Relaxed structures from a DFT study of the aqueous cleavage of the Si-N bond of Si(NH2)2F-NHSiH3 (a cluster model of silicon nitride) by H3PO4 with H3O⁺; 3 further explicit waters, its parts already together

They can include metastable forms and fragments. Learned potentials proposed many of the starting structures.

An intermediate (1 F, 20 H, 3 N, 8 O, 1 P and 2 Si atoms, charge +1, singlet), relaxed in B3LYP-D4 in a continuum of water:
35
pbc="F F F"
N -0.592 -0.49 2.227
Si -1.018 -0.94 0.636
N -2.466 0.34 0.601
F -2.124 -2.076 0.244
N 0.333 -2.318 0.524
Si 2.093 -1.872 0.454
O -0.727 -0.661 -3.074
P -0.249 0.352 -2.105
O 1.23 0.764 -2.378
O -1.156 1.632 -2.128
O -0.25 -0.151 -0.617
O -1.084 2.99 0.077
O 0.886 1.975 1.67
O 2.54 1.882 -0.498
O -0.097 -3.229 -2.165
H -1.257 0.003 2.821
H 0.01 -1.078 2.801
H -2.15 1.319 0.667
H -3.145 0.186 1.355
H 0.126 -2.813 -0.374
H 2.32 -0.749 1.38
H 2.848 -3.071 0.875
H 2.388 -1.515 -0.942
H 1.982 1.918 0.32
H -0.354 -2.372 -2.576
H -3.001 0.278 -0.273
H -1.084 2.237 -1.312
H 0.17 -3.019 1.259
H -0.328 2.759 0.672
H 1.185 2.413 2.482
H -1.153 3.957 0.074
H 2.753 2.804 -0.706
H 0.482 1.12 1.952
H 1.74 1.243 -1.62
H -0.851 -3.818 -2.321
